Simulation summary

Q: What does hybrid DFT (HSE06) give for MnPd8 (space group I4/mmm) (spins alternating (110) planes) (remark: doubtful)?
A: The total energy relative to the ferromagnetically initialized calculation is 171.0 meV per Mn atom.

Task: estimate the r²SCAN+D3(BJ) result for As2SSe2 (space group No. 12) (P = 1 GPa).
Answer: cell length a 13.34 angstrom, length of lattice vector b 3.662 angstrom, lattice parameter c 9.290 angstrom, density ρ 5.003 g cm⁻³, average nearest-neighbour interatomic distance 2.403 angstrom and minimum first-shell coordination distance d_min of S 2.324 angstrom

Task: estimate the r²SCAN+rVV10 result for Mo4Te5S3 (space group No. 8).
Answer: average volume per atom 22.9 Å3/atom

Q: What does PET-MAD-S 1.6 (machine-learned potential) give for Hf3NbO8 (space group No. 65) (uniaxially strained by +1.5% along [010])?
A: The average volume per atom is 10.7 Å3/atom.